Crystal & Symmetry & Theory & Heat of formation [eV atom⁻¹] \\
\hline
MnNiZnO$_4$ & Imma & PBE & -1.36 \\
NaNi2TeO6 & C2221 & r²SCAN+U & -1.31 \\